We ran r2SCAN on a Ga atom (bonded to 4 O; 3.01 Å from the defect) at an O vacancy holding two H (charge +2; as one H on metal and a hydroxyl; the missing O was bonded to 3 Ga; nearest metals Ga at 1.8 Å, Ga at 1.9 Å, Ga at 2.3 Å, Ga at 3.0 Å and Ga at 3.7 Å) in am-Ga2O3 (remark: such values missed their lab check; a learned potential made the glass) and found that its nuclear quadrupole coupling constant C_Q of ⁷¹Ga is 14.5 MHz and its quadrupolar asymmetry is 0.74.